## Si, aluminum–iron defect pair (Al_Si–Feᵢ), charge 0, spin 3/2, about Cs symmetry, nucleus: Si with 4 Si at 2.35 to 2.39 Å and 1 Fe at 2.80 Å, 2.8 Å from the atom with the most spin
DD-PBE0 on HSE06 geometries results
remark: the isotropic part lacks core polarization
isotropic HFCC of ²⁹Si: -6.14 MHz
²⁹Si anisotropic hyperfine parameter b (with A∥ = a + 2b): 0.61 MHz